With r²SCAN+rVV10, we obtain for rock-salt LiF(100) deposited on cubic Cu₃NbS₄(100) a d_min (film–substrate) of 1.92 Å. Calculations on body-centered tetragonal In(110) deposited on cubic SrO(100), coincidence cell 2 with r²SCAN+rVV10 yield a d_min (film–substrate) of 2.46 Å and an interface dipole barrier of 2.27 eV. With r²SCAN+rVV10, we obtain for fcc Ag(110) deposited on triclinic In₄Sn₃O₁₂(001) a d_min (film–substrate) of 2.23 Å and an interface dipole barrier of -0.894 eV. Calculations on Fm-3m Au(111) on P63/mmc Na3P(10-10) with r²SCAN+rVV10 yield a d_min (film–substrate) of 2.56 Å and an interface dipole barrier of 2.81 eV.